The band of the Si-O stretch of OH bonded to Si (mixed with the Si-O stretch of O bonded to Hf and Si; 2 modes per cell) at the reacting site after the step O-H* + O-Hf(C5H5)(NMe2)2* → (O)2Hf(C5H5)(NMe2)* + HNMe2 (earlier: HfCp(NMe2)3 binds at O-H and loses NMe2 as HNMe2) on OH-terminated amorphous SiO₂ (4.1 OH nm⁻²) (1.5 nm² cell) was studied in r2SCAN+rVV10 (remark: such values missed their lab check in r2SCAN+rVV10; one small patch, and a learned potential made the glass; the product may have lower forms), where its intensity-weighted ⟨ν̃_harm⟩ equals 974 1/cm and its harmonic frequency of the deuterated isotopologue (D replacing H) equals 973 1/cm.